Simulation summary

ordered In$_{0.5}$Ga$_{0.5}$P (R-3m), Hg dopant on an In site, substituted fraction x = 1/8
functional: r2SCAN
lattice constant a: 3.973 Å
lattice constant c: 40.32 Å
mean distance from the doped site to its 4 nearest neighbours: 2.546 Å
change in volume per atom: -0.677 %

GaZnCuY$_{3}$Mg$_{3}$ (P3)
functional: r2SCAN
remark: doubtful: the cell may not be fully relaxed
lattice constant a: 7.277 Å
lattice constant c: 4.349 Å

In$_{2}$Ba$_{4}$O (P2$_{1}$/m), N dopant on an O site, substituted fraction x = 1/4
functional: r2SCAN
lattice constant a: 8.492 Å
lattice constant b: 7.526 Å
lattice constant c: 9.251 Å
mean distance from the doped site to its 4 nearest neighbours: 2.470 Å
change in volume per atom: 0.345 %

ilmenite-type VCuO$_{3}$ (R-3), Y dopant on a vanadium site, substituted fraction x = 1/8
functional: r2SCAN
lattice constant a: 5.032 Å
lattice constant c: 13.90 Å
mean distance from the doped site to its 3 nearest neighbours: 2.134 Å
change in volume per atom: 3.064 %

AuPd$_{2}$Sc$_{3}$Mg$_{3}$, (10-10) slab, approximately 12 Å thick, indexed in the unit cell of the ordered structure
functional: PBEsol
lattice constant a: 3.850 Å
lattice constant b: 7.186 Å
mean distance to the nearest neighbour: 2.694 Å
height between the outermost atoms: 10.80 Å

InNiLi$_{2}$ (F-43m)
functional: r2SCAN
lattice constant a: 6.156 Å
density: 5.337 g/cm³
mean distance to the nearest neighbour: 2.665 Å
shortest distance between two atoms: 2.665 Å

ordered Zr$_{0.6}$Ti$_{0.4}$S$_{2}$ (P-1), P dopant on a S site (site 3 of 5), substituted fraction x = 1/20
functional: r2SCAN+D3(BJ)
lattice constant a: 3.574 Å
lattice constant b: 6.757 Å
lattice constant c: 13.62 Å
mean distance from the doped site to its 3 nearest neighbours: 2.575 Å
change in volume per atom: -1.431 %

V$_{6}$HfP$_{4}$ (P-6m2)
functional: r2SCAN
lattice constant a: 7.236 Å
lattice constant c: 3.259 Å